Calculated properties

Q: What does r2SCAN ΔSCF on r2SCAN+rVV10 geometries give for a surface N atom (bonded to 3 H and Ga; donating 2 H bonds to N, donating an H bond to O; 0.1 Å below the adsorbate-free surface's top heavy atom) beside reacted HCOOH (split into CHO2 (with no bond to the surface) and H (on N)) on GaN(0001), with NH2 on three in four of the top Ga atoms and NH3 on the rest (coverage 0.95 per nm²) (remark: its lab check passed, but had no case like this; the slab has an unscreened polarization field; other products may be lower)?
A: The relaxation contribution to the N 1s chemical shift with respect to the substrate peak is 1.51 eV.

Q: What does r2SCAN ΔSCF on r2SCAN+rVV10 geometries give for an N atom (in C8H26HfN4; bonded to H, 2 C and Hf; donating an H bond to O; one of 2 alike) of reacted Hf(NMe2)4 (turned into C8H26HfN4 (with H2 from the slab, on O)) on AlN(0001), with OH on three in four of the top Al atoms and H2O on the rest (coverage 1.00 per nm²) (remark: its lab check passed, but had no case like this; the slab has an unscreened polarization field; the surface is metastable, as it has a lower form; other products may be lower)?
A: The relaxation contribution to the N 1s chemical shift with respect to the substrate peak is 0.85 eV.